{"compound": "Nb1 Ta2 Zn1", "space_group": "P21/m, monoclinic", "method": "DFT (r2SCAN)", "formation energy from the elements [eV per atom]": -0.03}
{"compound": "Fe1 Ga2 Sr1 Zn1", "space_group": "P4/mmm, tetragonal", "method": "DFT (r2SCAN)", "formation energy from the elements [eV per atom]": -0.25}
{"compound": "Al1 I1 Te1", "space_group": "C2/m, monoclinic", "method": "r²SCAN+rVV10", "formation energy from the elements [eV per atom]": -0.64}
{"compound": "RbCe2SbS8", "space_group": "Cm", "method": "r²SCAN+rVV10", "formation energy from the elements [eV per atom]": -1.36}